First-principles data

hydroxyl-terminated α-Al2O3(0001) at a bridging OH coverage of 15.3 nm⁻², Cl atom (in Cl2Hf; bonded to Hf; accepting an H bond from O) of the adsorbed product of the step O-H* + O-HfCl3* → (O)2HfCl2* + HCl (earlier: HfCl4 binds at O-H and loses Cl as HCl), coverage 0.73 per nm²
functional: r2SCAN ΔSCF on r2SCAN+rVV10 geometries
remark: not checked against measurements; the product may have lower forms
core-level Cl 2p3/2 binding-energy shift (relative to Cl bonded to Hf in gaseous HfCl4): -3.37 eV
initial-state part of the Cl 2p3/2 shift (relative to Cl bonded to Hf in gaseous HfCl4): -2.53 eV
final-state (screening) part of the Cl 2p3/2 shift (relative to Cl bonded to Hf in gaseous HfCl4): -0.84 eV

adsorbate-free Ru(0001), Cl atom (bonded to 3 Ru of the surface) of reacted SiCl2 (split into ClSi (on Ru) and Cl (on Ru)), coverage 0.99 per nm²
functional: r2SCAN ΔSCF on r2SCAN+rVV10 geometries
remark: not checked against measurements; other products may be lower
core-level Cl 2p3/2 binding-energy shift (relative to Cl bonded to Si in gaseous SiCl2, after adding the adsorbate-free surface's work function): -2.29 eV
initial-state part of the Cl 2p3/2 shift (relative to Cl bonded to Si in gaseous SiCl2, after adding the adsorbate-free surface's work function): 0.92 eV
final-state (screening) part of the Cl 2p3/2 shift (relative to Cl bonded to Si in gaseous SiCl2, after adding the adsorbate-free surface's work function): -3.21 eV

SiO2(101) (α-cristobalite, single SiOH: 4.9 nm⁻²), Cl atom (bonded to In; accepting an H bond from O; one of 3 alike) of intact adsorbed InCl3, coverage 0.61 per nm²
functional: r2SCAN ΔSCF on r2SCAN+rVV10 geometries
remark: not checked against measurements
core-level Cl 2p3/2 binding-energy shift (relative to Cl bonded to In in gaseous InCl3): -1.03 eV
initial-state part of the Cl 2p3/2 shift (relative to Cl bonded to In in gaseous InCl3): -0.44 eV
final-state (screening) part of the Cl 2p3/2 shift (relative to Cl bonded to In in gaseous InCl3): -0.59 eV

(111)-oriented TiN with O on every N site of the next growth layer and H attached to one of every three such O atoms, Cl atom (bonded to Ti; one of 4 alike) of intact adsorbed TiCl4, coverage 1.08 per nm²
functional: PBEsol ΔSCF on r2SCAN+rVV10 geometries
remark: not checked against measurements; an idealized termination
core-level Cl 2p3/2 binding-energy shift (relative to Cl bonded to Ti in gaseous TiCl4, after adding the adsorbate-free surface's work function): -4.50 eV